Mg3Hf2In3 (Pmmm, No. 47)
functional: r2SCAN meta-GGA
states at Fermi level with spin-orbit coupling: 0.36 per eV per atom

Nb2RhAu (P4/mmm)
functional: r2SCAN meta-GGA
states at Fermi level with spin-orbit coupling: 0.79 per eV per atom

Pd3Bi (Pmma, No. 51)
functional: r2SCAN meta-GGA
states at Fermi level with spin-orbit coupling: 0.45 per eV per atom

NbPdPt2 (Pmmn, No. 59)
functional: r2SCAN meta-GGA
states at Fermi level with spin-orbit coupling: 0.46 per eV per atom

V2CoIr9 (P4/mmm)
functional: r2SCAN meta-GGA
states at Fermi level with spin-orbit coupling: 0.67 per eV per atom
cohesive energy with spin-orbit coupling: 6.29 eV/atom

TiSnSe3 (P21/m)
functional: r2SCAN+rVV10
states at Fermi level with spin-orbit coupling: 0.23 per eV per atom

Np3ZrP4 (Cmmm, No. 65)
functional: r2SCAN meta-GGA
states at Fermi level with spin-orbit coupling: 0.51 per eV per atom

PaCo2Ni (P4/mmm, No. 123)
functional: r2SCAN meta-GGA
states at Fermi level with spin-orbit coupling: 0.58 per eV per atom

Rb2Ni2PuS4 (C2/m)
functional: r2SCAN meta-GGA
states at Fermi level with spin-orbit coupling: 0.47 per eV per atom

CaAu5In2 (Immm, No. 71)
functional: r2SCAN meta-GGA
states at Fermi level with spin-orbit coupling: 0.32 per eV per atom

HfTi4Zn5 (P4/mmm, No. 123)
functional: r2SCAN meta-GGA
states at Fermi level with spin-orbit coupling: 0.25 per eV per atom
cohesive energy with spin-orbit coupling: 3.43 eV/atom

ZrPtCuZn (F-43m, No. 216)
functional: r2SCAN meta-GGA
states at Fermi level with spin-orbit coupling: 0.59 per eV per atom
cohesive energy with spin-orbit coupling: 4.61 eV/atom

Pa3Ru2RhGa3 (P-62m)
functional: r2SCAN meta-GGA
states at Fermi level with spin-orbit coupling: 0.70 per eV per atom

Mg2ZrTa3N6 (C2/m)
functional: r2SCAN meta-GGA
states at Fermi level with spin-orbit coupling: 0.26 per eV per atom
cohesive energy with spin-orbit coupling: 6.40 eV/atom

Mg14MnBi (Amm2)
functional: r2SCAN meta-GGA
states at Fermi level with spin-orbit coupling: 0.37 per eV per atom

MgZn3Sb3 (R-3, No. 148)
functional: r2SCAN meta-GGA
states at Fermi level with spin-orbit coupling: 0.28 per eV per atom

WNi2Pd6 (C2/m, No. 12)
functional: r2SCAN meta-GGA
states at Fermi level with spin-orbit coupling: 0.89 per eV per atom

Y2AgAu3Zn4 (P-4m2, No. 115)
functional: r2SCAN meta-GGA
states at Fermi level with spin-orbit coupling: 0.46 per eV per atom

Ti10Sb7 (P-31m, No. 162)
functional: r2SCAN meta-GGA
states at Fermi level with spin-orbit coupling: 0.69 per eV per atom

YMgPt (Pnma, No. 62)
functional: r2SCAN meta-GGA
states at Fermi level with spin-orbit coupling: 0.50 per eV per atom
cohesive energy with spin-orbit coupling: 4.65 eV/atom

Hf2Zr3Zn (P4/mmm, No. 123)
functional: r2SCAN meta-GGA
states at Fermi level with spin-orbit coupling: 1.24 per eV per atom
cohesive energy with spin-orbit coupling: 5.12 eV/atom

Zr10Bi3Sb3 (P-62m, No. 189)
functional: r2SCAN meta-GGA
states at Fermi level with spin-orbit coupling: 0.80 per eV per atom

Ti6Pt5Zn (C2/m, No. 12)
functional: r2SCAN meta-GGA
states at Fermi level with spin-orbit coupling: 0.65 per eV per atom
cohesive energy with spin-orbit coupling: 5.45 eV/atom

TiTa2Si6 (C222, No. 21)
functional: r2SCAN meta-GGA
states at Fermi level with spin-orbit coupling: 0.21 per eV per atom
cohesive energy with spin-orbit coupling: 5.78 eV/atom

V12FeSn3 (Pmmm, No. 47)
functional: r2SCAN meta-GGA
states at Fermi level with spin-orbit coupling: 1.03 per eV per atom

MoPt3 (I4/mmm, No. 139)
functional: r2SCAN meta-GGA
states at Fermi level with spin-orbit coupling: 0.67 per eV per atom

Pd4Au3Bi (I4/mmm, No. 139)
functional: r2SCAN meta-GGA
states at Fermi level with spin-orbit coupling: 0.39 per eV per atom

Ti6MnSb2 (P-62m, No. 189)
functional: r2SCAN meta-GGA
states at Fermi level with spin-orbit coupling: 0.70 per eV per atom

YNiIr2B2 (Cmmm)
functional: r2SCAN meta-GGA
states at Fermi level with spin-orbit coupling: 0.31 per eV per atom
cohesive energy with spin-orbit coupling: 6.32 eV/atom

La2Ir3ZnSb4 (P-4m2, No. 115)
functional: r2SCAN meta-GGA
states at Fermi level with spin-orbit coupling: 0.43 per eV per atom

NaCd4SbP2 (R-3m)
functional: r2SCAN+rVV10
states at Fermi level with spin-orbit coupling: 0.014 per eV per atom

La2CuSn3 (Cm, No. 8)
functional: r2SCAN meta-GGA
states at Fermi level with spin-orbit coupling: 0.60 per eV per atom